formula & symmetry & system & theory & result \\
\hline
Al3GaPSb3 & Cm & - & PBEsol & a-axis lattice constant 14.01 Å; unit cell dimension b 4.227 Å; cell parameter along the c axis 7.329 Å; ρ 4.250 g cm⁻³; mean NN distance 2.519 Å; lattice angle β of the conventional cell 100.1 degrees \\
SrCaTi2O6 & I-42m & -4.5% biaxial strain in the (001) plane & PBEsol & out-of-plane strain ε⊥ for the (001) orientation 3.491 % \\